First-principles data

With r2SCAN+rVV10 with HSE06 band edges, we obtain for a LiI(111) [Fm$\bar{3}$m]/Cu$_{3}$PSe$_{4}$(010) [Pmn2$_{1}$] junction a valence band offset (LiI relative to Cu$_{3}$PSe$_{4}$) of -0.866 eV and a conduction band offset (LiI relative to Cu$_{3}$PSe$_{4}$) of 3.03 eV.
With r2SCAN+rVV10 with HSE06 band edges, we obtain for a CaTiO$_{3}$(010) [Pnma]/SrTiO$_{3}$(100) [Pm$\bar{3}$m] junction a valence band offset (CaTiO$_{3}$ relative to SrTiO$_{3}$) of -0.400 eV and a conduction band offset (CaTiO$_{3}$ relative to SrTiO$_{3}$) of 0.191 eV.
With r2SCAN+rVV10 with HSE06 band edges, we obtain for Fm-3m NaI(100) on Pa-3 RuTe2(100) a valence band offset (NaI relative to RuTe$_{2}$) of -1.42 eV and a conduction band offset (NaI relative to RuTe$_{2}$) of 2.35 eV.
Calculations on a MgF$_{2}$(100) [P4$_{2}$/mnm]/BaSi$_{2}$O$_{5}$(100) [Pnma] junction with r2SCAN+rVV10 with HSE06 band edges yield a valence band offset (MgF$_{2}$ relative to BaSi$_{2}$O$_{5}$) of -4.42 eV and a conduction band offset (MgF$_{2}$ relative to BaSi$_{2}$O$_{5}$) of -1.47 eV.
With r2SCAN+rVV10 with HSE06 band edges, we obtain for a BaF$_{2}$(110) [Fm$\bar{3}$m]/TiO$_{2}$(110) [P4$_{2}$/mnm] junction a valence band offset (BaF$_{2}$ relative to TiO$_{2}$) of -1.65 eV and a conduction band offset (BaF$_{2}$ relative to TiO$_{2}$) of 3.81 eV.
Calculations on a CaTiO$_{3}$(001) [Pnma]/LaTaO$_{4}$(100) [P2$_{1}$/c] junction with r2SCAN+rVV10 with HSE06 band edges yield a valence band offset (CaTiO$_{3}$ relative to LaTaO$_{4}$) of -0.217 eV and a conduction band offset (CaTiO$_{3}$ relative to LaTaO$_{4}$) of -1.29 eV.
Calculations on a LiI(100) [Fm$\bar{3}$m]/SrZrO$_{3}$(100) [Pm$\bar{3}$m] junction with r2SCAN+rVV10 with HSE06 band edges yield a valence band offset (LiI relative to SrZrO$_{3}$) of 2.00 eV and a conduction band offset (LiI relative to SrZrO$_{3}$) of 2.12 eV.
Calculations on a SrHfO$_{3}$(001) [Pnma]/AlGaAs$_{2}$(100) [P$\bar{4}$m2] [zincblende (110)] junction with r2SCAN+rVV10 with HSE06 band edges yield a valence band offset (SrHfO$_{3}$ relative to AlGaAs$_{2}$) of -3.56 eV and a conduction band offset (SrHfO$_{3}$ relative to AlGaAs$_{2}$) of 0.436 eV.
With r2SCAN+rVV10 with HSE06 band edges, we obtain for a SrO(100) [Fm$\bar{3}$m]/Ca$_{4}$Sb$_{2}$O(001) [I4/mmm] junction a valence band offset (SrO relative to Ca$_{4}$Sb$_{2}$O) of -3.49 eV and a conduction band offset (SrO relative to Ca$_{4}$Sb$_{2}$O) of -0.0784 eV.
With r2SCAN+rVV10 with HSE06 band edges, we obtain for a BaSnO$_{3}$(100) [Pm$\bar{3}$m]/Cu$_{2}$O(110) [Pn$\bar{3}$m] junction, fit 2 a valence band offset (BaSnO$_{3}$ relative to Cu$_{2}$O) of -1.65 eV and a conduction band offset (BaSnO$_{3}$ relative to Cu$_{2}$O) of -1.02 eV.
Calculations on a CaF$_{2}$(111) [Fm$\bar{3}$m]/ZnV$_{2}$O$_{6}$(001) [C2/m] junction with r2SCAN+rVV10 with HSE06 band edges yield a valence band offset (CaF$_{2}$ relative to ZnV$_{2}$O$_{6}$) of -2.73 eV and a conduction band offset (CaF$_{2}$ relative to ZnV$_{2}$O$_{6}$) of 3.18 eV.
Calculations on a Pb$_{2}$O$_{3}$(100) [P2$_{1}$/c]/CaSnO$_{3}$(001) [Pnma] junction with r2SCAN+rVV10 with HSE06 band edges yield a valence band offset (Pb$_{2}$O$_{3}$ relative to CaSnO$_{3}$) of 1.78 eV and a conduction band offset (Pb$_{2}$O$_{3}$ relative to CaSnO$_{3}$) of -0.441 eV.
With r2SCAN+rVV10 with HSE06 band edges, we obtain for a ZnGeAs$_{2}$(110) [I$\bar{4}$2d]/SiGe(110) [F$\bar{4}$3m] junction a valence band offset (ZnGeAs$_{2}$ relative to SiGe) of -0.196 eV and a conduction band offset (ZnGeAs$_{2}$ relative to SiGe) of -0.183 eV.
Calculations on a BiOBr(001) [P4/nmm]/Ga$_{2}$AsP(001) [P$\bar{4}$m2] [zincblende (100)] junction with r2SCAN+rVV10 with HSE06 band edges yield a valence band offset (BiOBr relative to Ga$_{2}$AsP) of -3.17 eV and a conduction band offset (BiOBr relative to Ga$_{2}$AsP) of -2.13 eV.
With r2SCAN+rVV10 with HSE06 band edges, we obtain for Fm-3m BaSe(100) on Pnma Ca2Ge(100) a valence band offset (BaSe relative to Ca$_{2}$Ge) of -2.39 eV and a conduction band offset (BaSe relative to Ca$_{2}$Ge) of -0.421 eV.
With r2SCAN+rVV10 with HSE06 band edges, we obtain for a SrO(100) [Fm$\bar{3}$m]/CuBS$_{2}$(101) [I$\bar{4}$2d] junction a valence band offset (SrO relative to CuBS$_{2}$) of -1.02 eV and a conduction band offset (SrO relative to CuBS$_{2}$) of 1.02 eV.